Simulation summary

Q: What does DFT-PBEsol give for Al(Sb) (site 1 of 2) in BiCa8Sb5 [No. 82] (1 in 10)?
A: The ΔE_sub is 1.9 eV.

Task: estimate the r²SCAN+D3(BJ)-ATM result for Ag(Sr) in tetragonal HfSrO3 [No. 140] (1 in 6).
Answer: ΔE_sub 8.2 eV

Task: estimate the PET-MAD-S 1.6 (machine-learned potential) result for Mg(Cu) in Cu2GeS3 [No. 44] (1 in 10).
Answer: ΔE_sub -1.7 eV

Task: estimate the DFT-PBEsol result for Ga(Al) (next to 4 Pt) in Al3CuPt2 [No. 115] (1 in 12).
Answer: ΔE_sub 0.4 eV

Q: What does DFT-PBEsol give for Ni(Co) in Co2Ti2Y [No. 139] (1 in 10)?
A: The ΔE_sub is -0.1 eV.

Q: What does DFT (LDA) give for Ta(Sc) in Ga8RhSc2 [No. 65] (1 in 6) (remark: doubtful: it includes the strain energy of another functional's geometry)?
A: The ΔE_sub is 2.1 eV.

Q: What does rVV10 give for Sb(Te) (site 2 of 2) in Pt2S2SeTe [No. 156] (1 in 6)?
A: The ΔE_sub is -0.1 eV.

Task: estimate the DFT-HSE06 result for Hf substituting for Y in YCu2Al3 [P6/mmm] (1 in 6).
Answer: ΔE_sub 1.6 eV

Q: What does DFT-r2SCAN give for Nb substituting for Pb (6-fold site) in Pb3O4 [P42/mbc] (1 in 12)?
A: The ΔE_sub is -6.1 eV.

Task: estimate the DFT-PBEsol result for Si substituting for As (site 1 of 2) in Co2As [P-62m] (1 in 9).
Answer: ΔE_sub -0.9 eV

Task: estimate the r²SCAN-L result for Sr(Mg) (site 2 of 2) in WScMg2O6 [No. 146] (1 in 8) (remark: doubtful: it includes the strain energy of another functional's geometry).
Answer: ΔE_sub 0.6 eV

Q: What does r²SCAN+D3(BJ) give for I(Te) (site 3 of 3) in VAg3Te4 [No. 31] (1 in 16) (remark: doubtful: it includes the strain energy of another functional's geometry)?
A: The ΔE_sub is -0.6 eV.

Task: estimate the PBEsol+D3(BJ) result for Ga(Cd) in CdCs3Br5 [No. 140] (1 in 4) (remark: doubtful: it includes the strain energy of another functional's geometry).
Answer: ΔE_sub 1.0 eV

Task: estimate the DFT-HSE06 result for S(Sb) in Cu3Y3Sb4 [No. 220] (1 in 16) (remark: doubtful).
Answer: ΔE_sub 0.3 eV

Task: estimate the r²SCAN+D3(BJ)-ATM result for Te(Cu) in orthorhombic CuGeO3 [No. 51] (1 in 8) (remark: not the ground state).
Answer: ΔE_sub 2.3 eV

Task: estimate the DFT-r2SCAN result for Hf(Cu) in wurtzite-stannite Cu2MgSiS4 (1 in 8).
Answer: ΔE_sub 1.7 eV

Task: estimate the DFT-r2SCAN result for Cr(Fe) in FeLa2BaS5 [No. 140] (1 in 4).
Answer: ΔE_sub -0.3 eV

Q: What does PET-OMAD-S (machine-learned potential) give for In substituting for Ge in CdGePAs [C2] (1 in 10)?
A: The ΔE_sub is 0.1 eV.

Task: estimate the DFT-HSE06 result for Pb(Ga) in GaFeHf4 [No. 124] (1 in 4).
Answer: ΔE_sub 0.9 eV

Task: estimate the DFT-r2SCAN result for Mo(Sc) (15-fold site) in Sc5Si3 [No. 193] (1 in 20).
Answer: ΔE_sub 1.5 eV

Task: estimate the DFT-r2SCAN result for Se(P) in InNaK2P2 [No. 15] (1 in 8) (remark: doubtful: it includes the strain energy of another functional's geometry).
Answer: ΔE_sub -0.5 eV

Task: estimate the DFT-PBEsol result for P(C) (site 2 of 3) in W4Ti4C5 [No. 160] (1 in 10).
Answer: ΔE_sub 1.8 eV

Q: What does DFT-r2SCAN give for Pd(Cu) (6-fold site) in FeCuSb [No. 166] (1 in 8) (remark: doubtful: it includes the strain energy of another functional's geometry)?
A: The ΔE_sub is 0.0 eV.

Task: estimate the DFT-HSE06 result for Ge(C) (site 1 of 2) in ZnSrC2N4 [No. 11] (1 in 8).
Answer: ΔE_sub 3.4 eV

Q: What does DFT-PBEsol give for Si(Bi) in Bi2La7SbN2 [No. 139] (1 in 4)?
A: The ΔE_sub is 1.2 eV.

Q: What does DFT-r2SCAN give for Cd(Zn) (site 3 of 5) in InZn7Ca2 [No. 21] (1 in 21)?
A: The ΔE_sub is 0.0 eV.

Q: What does DFT-HSE06 give for Y(Nb) in cubic SnNb3 (1 in 24)?
A: The ΔE_sub is 1.0 eV.

Q: What does optB86b-vdW give for Sb(Si) (6-fold site) in TaTiSi [No. 157] (1 in 9) (remark: doubtful: it includes the strain energy of another functional's geometry)?
A: The ΔE_sub is 2.1 eV.

Q: What does optB86b-vdW give for In(Nb) in Au2Nb [No. 191] (1 in 9) (remark: doubtful: it includes the strain energy of another functional's geometry)?
A: The ΔE_sub is 1.1 eV.

Q: What does r²SCAN+D3(BJ)+SOC give for Zn(Ga) (site 1 of 3) in AlGa3In4Sb8 [No. 6] (1 in 6) (remark: doubtful: it includes the strain energy of another functional's geometry)?
A: The ΔE_sub is 0.3 eV.

Q: What does TM give for Bi substituting for Se (site 1 of 2) in Mo2VSe2Te4 [P3m1] (1 in 8) (remark: doubtful: it includes the strain energy of another functional's geometry)?
A: The ΔE_sub is 1.8 eV.

Task: estimate the DFT-r2SCAN result for S substituting for Se in PbSe2 [I4/mcm] (1 in 16).
Answer: ΔE_sub 0.0 eV